First-principles data

Au1 K1 P2 (Cm, no. 8) / TM (remark: doubtful) / electron effective mass m* 0.29 m₀
Au2 Na2 S1 Se3 (Amm2, no. 38) / optB88-vdW / electron effective mass m* 0.64 m₀
B2 Br1 Ca4 Cl1 O6 (P3m1, no. 156) / r2SCAN+D3(BJ)-ATM / electron effective mass m* 0.54 m₀
Al1 La3 S6 (P3m1, no. 156) / PBEsol / electron effective mass m* 1.23 m₀
Na2 O6 Sn1 Te1 (R3, no. 146) / TASK / electron effective mass m* 0.58 m₀
Ca1 H1 In1 Si1 (P3m1, no. 156) / LDA (remark: doubtful: the gap is so narrow that the bands may be inverted) / electron effective mass m* 0.24 m₀
Ba1 I1 Sb1 Sr1 (R3m, no. 160) / r2SCAN+SOC / electron effective mass m* 0.42 m₀
AgLiHgSiTe4 (I-4) / r²SCAN / electron effective mass m* 0.12 m₀
La1 Na1 Se4 Sr2 (P2/m, no. 10) / mBJ / electron effective mass m* 0.93 m₀
Sc2Se2Te (R3m) / EV93 / electron effective mass m* 0.54 m₀
Sn2GeSiO8 (C2/m) / AM05 / electron effective mass m* 0.24 m₀
Ag2 Ge1 Mg1 S2 Se2 (Fmm2, no. 42) / AM05 / electron effective mass m* 0.11 m₀